According to r²SCAN, In3Mo2Ti4C3 in C2/c has a nearest neighbours (Mo–C) of 2.07 Å, a nearest neighbours (Ti–C) of 2.11 Å and a nearest neighbours (Ti–In) of 2.97 Å. At the r²SCAN level, Au6Y2Ca in P6/mmm shows a formation energy of -0.79 eV per atom.